CsLiAl3SbTe4 (Pmm2)
functional: optB86b-vdW
V/N: 32.3 Å³/atom

PbCoMnF6 (R3)
functional: HSE06
V/N: 15.4 Å³/atom

LiSi2N3 (Cmc21)
functional: r2SCAN
V/N: 9.7 Å³/atom

Sr5MgP2F (I4/mcm)
functional: r2SCAN
V/N: 30.6 Å³/atom